First-principles data

| Crystal | Case | Method | Remark | ΔE_seg(In) relative to the middle of the film, < 0 if favorable [eV per In] |
|---|---|---|---|---|
| a free-standing (001) film of 6 cation layers cut from monoclinic (P21/c) ZrO2 | 2×1 cell, bare, doped with 2 In for Zr and 1 O vacancy per 54 Å² cell, dopants in the second cation layer | PBEsol on r2SCAN+rVV10 geometries | the same calculation in r2SCAN+rVV10 missed its lab check; the doped film is only metastable with the dopants in the middle | -0.238 |
| a free-standing (-111) film of 6 cation layers cut from monoclinic (P21/c) Hf0.5Zr0.5O2 | Hf and Zr in alternate planes, bare, doped with 2 In for Hf and 1 O vacancy per 44 Å² cell, dopants in the second cation layer | one-shot HSE06 on r2SCAN+rVV10 orbitals and geometries | the same calculation in r2SCAN+rVV10 missed its lab check; includes a move of the O vacancy to the surface | -0.260 |
| (10-10)-cut slab of B4 (wurtzite, P63mc) AlN with 6 cationic layers and vacuum on both sides | p(3×2), clean surfaces, 1 In on Al sites per 92 Å², dopants in the top cation layer | PBEsol on r2SCAN+rVV10 geometries | the same calculation in r2SCAN+rVV10 missed its lab check | -0.693 |